## amorphous In-Ga oxide (In:Ga = 1:2), H atom (of a hydroxyl; nearest O at 0.998 and 1.75 Å; its O has Ga at 1.97 Å (which has 4 O), Ga at 1.98 Å (5 O), In at 2.42 Å (6 O)) at interstitial H (charge -1; as a hydroxyl; nearest metals Ga at 2.3 Å, Ga at 2.5 Å, Ga at 2.5 Å, Ga at 2.6 Å and In at 3.0 Å)
HSE06 on r2SCAN geometries results
remark: such values missed their lab check, which had only other elements; a learned potential made the glass; metals trap two of the electrons, and in HSE06 such forms are almost never as stable as charge +1; includes a lasting rearrangement of the glass
NQCC C_Q for ²H: 0.199 MHz
quadrupolar asymmetry parameter ηQ: 0.08

## amorphous InGaZnO_x (In/Ga/Zn molar ratio 2/1/2), H atom (of a hydroxyl; nearest O at 0.978 and 1.99 Å; its O has Zn at 1.96 Å (which has 4 O), Zn at 1.96 Å (4 O), Zn at 2.19 Å (5 O)) at interstitial H (charge +1; as a hydroxyl; nearest metals Zn at 2.4 Å, Zn at 2.5 Å, Zn at 2.5 Å, In at 2.6 Å and In at 3.0 Å)
LAK on r2SCAN geometries results
remark: such values missed their lab check, which had only other elements; a learned potential made the glass; includes a lasting rearrangement of the glass
NQCC C_Q for ²H: 0.255 MHz
quadrupolar asymmetry parameter ηQ: 0.08

## amorphous InGaZnO_x (In/Ga/Zn molar ratio 2/3/1), H atom (of a hydroxyl; nearest O at 0.978 and 1.95 Å; its O has In at 2.09 Å (which has 6 O), Ga at 2.15 Å (5 O), In at 2.29 Å (6 O)) at interstitial H (charge +1; as a hydroxyl; nearest metals Ga at 2.5 Å, In at 2.6 Å, Ga at 2.7 Å, In at 2.9 Å and Ga at 2.9 Å)
LAK on r2SCAN geometries results
remark: such values missed their lab check, which had only other elements; a learned potential made the glass
NQCC C_Q for ²H: 0.252 MHz
quadrupolar asymmetry parameter ηQ: 0.03

## underdense amorphous InGaZnO4 of density 5.53 g/cm³, H atom (neighbours Zn at 1.59 Å (which has 2 O), Zn at 1.94 Å (2 O); nearest O at 2.79 and 2.85 Å) at an O vacancy holding one H (charge -1; as H on metal; the missing O was bonded to 1 Ga and 2 Zn; nearest metals Zn at 1.2 Å, Zn at 1.8 Å, Ga at 1.9 Å, Zn at 3.3 Å and Ga at 3.8 Å)
HSE06 on r2SCAN geometries results
remark: such values missed their lab check, which had only other elements; a learned potential made the glass; it may ionize in a larger cell; metals trap two of the electrons, and in HSE06 such forms are almost never as stable as charge +1
NQCC C_Q for ²H: 0.052 MHz
quadrupolar asymmetry parameter ηQ: 0.47

## amorphous InGaZnO_x (In/Ga/Zn molar ratio 3/2/1), H atom (neighbours Ga at 1.71 Å (which has 4 O), In at 1.95 Å (5 O); nearest O at 2.44 and 2.73 Å; H at 2.10 Å) at an O vacancy holding two H (charge 0; as two H on metals; the missing O was bonded to 1 In and 2 Ga; nearest metals Ga at 2.1 Å, In at 2.1 Å, Ga at 2.4 Å, Ga at 3.2 Å and In at 3.7 Å)
HSE06 on r2SCAN geometries results
remark: such values missed their lab check, which had only other elements; a learned potential made the glass
NQCC C_Q for ²H: 0.061 MHz
quadrupolar asymmetry parameter ηQ: 0.32

## non-crystalline Ga-Zn oxide of metal composition Ga:Zn = 1:1, H atom (of a hydroxyl; nearest O at 0.983 and 1.73 Å; its O has Ga at 2.02 Å (which has 6 O), Zn at 2.11 Å (3 O), Zn at 2.12 Å (4 O)) at interstitial H (charge -1; as a hydroxyl; nearest metals Zn at 2.2 Å, Zn at 2.3 Å, Ga at 2.4 Å, Ga at 2.5 Å and Zn at 2.6 Å)
LAK on r2SCAN geometries results
remark: such values missed their lab check, which had only other elements; a learned potential made the glass; metals trap two of the electrons; includes a lasting rearrangement of the glass
NQCC C_Q for ²H: 0.229 MHz
quadrupolar asymmetry parameter ηQ: 0.08

## non-crystalline In-Zn oxide of metal composition In:Zn = 2:1, H atom (neighbours Zn at 1.67 Å (which has 4 O), In at 1.86 Å (5 O); nearest O at 2.49 and 2.67 Å) at interstitial H (charge -1; as H on metal; nearest metals Zn at 1.7 Å, In at 1.9 Å, In at 2.7 Å, In at 3.1 Å and In at 3.2 Å)
LAK on r2SCAN geometries results
remark: such values missed their lab check, which had only other elements; a learned potential made the glass; usually not the lowest form at this charge
NQCC C_Q for ²H: 0.067 MHz
quadrupolar asymmetry parameter ηQ: 0.29

## amorphous InGaZnO_x (In/Ga/Zn molar ratio 4/2/3), H atom (neighbours Zn at 1.58 Å (which has 3 O), In at 2.01 Å (5 O); nearest O at 2.60 and 2.69 Å) at interstitial H (charge -1; as H on metal; nearest metals Zn at 1.6 Å, In at 2.0 Å, Zn at 2.7 Å, Zn at 2.8 Å and Zn at 3.1 Å)
HSE06 on r2SCAN geometries results
remark: such values missed their lab check, which had only other elements; a learned potential made the glass; usually not the lowest form at this charge; includes a lasting rearrangement of the glass
NQCC C_Q for ²H: 0.070 MHz
quadrupolar asymmetry parameter ηQ: 0.34

## amorphous InGaZnO_x (In/Ga/Zn molar ratio 4/1/1), H atom (neighbours In at 1.95 Å (which has 5 O), In at 2.03 Å (5 O); nearest O at 2.72 and 2.76 Å) at an O vacancy holding two H (charge +2; as one H on metal and a hydroxyl; the missing O was bonded to 4 In; nearest metals In at 2.1 Å, In at 2.3 Å, In at 2.5 Å, In at 2.6 Å and Ga at 3.3 Å)
r2SCAN meta-GGA results
remark: such values missed their lab check, which had only other elements; a learned potential made the glass
NQCC C_Q for ²H: -0.025 MHz
quadrupolar asymmetry parameter ηQ: 0.64

## non-crystalline In-Ga oxide of metal composition In:Ga = 2:1, H atom (neighbours In at 1.77 Å (which has 5 O); nearest O at 2.49 and 2.65 Å) at interstitial H (charge -1; as H on metal; nearest metals In at 1.8 Å, Ga at 2.5 Å, Ga at 2.8 Å, Ga at 2.9 Å and Ga at 3.0 Å)
HSE06 on r2SCAN geometries results
remark: such values missed their lab check, which had only other elements; a learned potential made the glass; usually not the lowest form at this charge; includes a lasting rearrangement of the glass
NQCC C_Q for ²H: 0.056 MHz
quadrupolar asymmetry parameter ηQ: 0.11

## amorphous InGaZnO_x (In/Ga/Zn molar ratio 1/3/6), H atom (neighbours Ga at 1.61 Å (which has 3 O), Zn at 2.08 Å (4 O); nearest O at 2.59 and 2.67 Å) at an O vacancy holding one H (charge +1; as H on metal; the missing O was bonded to 2 Ga and 2 Zn; nearest metals Zn at 1.8 Å, Ga at 1.9 Å, Ga at 2.4 Å, Zn at 2.4 Å and Ga at 3.5 Å)
r2SCAN meta-GGA results
remark: such values missed their lab check, which had only other elements; a learned potential made the glass
NQCC C_Q for ²H: 0.066 MHz
quadrupolar asymmetry parameter ηQ: 0.16

## amorphous InGaZnO_x (In/Ga/Zn molar ratio 1/3/2), H atom (of a hydroxyl; nearest O at 0.971 and 2.59 Å; its O has Zn at 2.04 Å (which has 4 O), Ga at 2.13 Å (6 O), In at 2.47 Å (5 O)) at interstitial H (charge -1; as a hydroxyl; nearest metals Zn at 2.4 Å, Ga at 2.4 Å, In at 2.7 Å, Zn at 2.8 Å and Zn at 2.8 Å)
HSE06 on r2SCAN geometries results
remark: such values missed their lab check, which had only other elements; a learned potential made the glass; metals trap two of the electrons, and in HSE06 such forms are almost never as stable as charge +1
NQCC C_Q for ²H: 0.292 MHz
quadrupolar asymmetry parameter ηQ: 0.04